Formula	Space group	Functional	Average volume per atom [Å^3/atom]
AlCo2U2	P4/mbm	r2SCAN	17
Mo4Zr9O3	P63/mmc	HSE06	17